amorphous SiO2 with 4.1 OH per nm², etch step (*O)2Si(OH)2 + HF(g) → (*O)2SiF(OH) + H2O(g) (HF replacing OH), at a site where one Si atom starts bonded to O at 1.60, O at 1.63, O at 1.64, O at 1.64 Å, 1.45 nm² cell | ωB97M-V//r2SCAN+rVV10 with a CCSD(T) cluster correction (remark: not checked against measurements; one patch of a glass that a learned potential made; one site of one small amorphous model; the surface is metastable, as it has a lower form) | reactant adsorption energy before reaction (negative means binding) -0.52 eV | net reaction energy including product desorption, relative to the separated reactants -0.24 eV | final-state energy before desorption, relative to the separated reactants -0.38 eV | energy to desorb the gaseous product 0.14 eV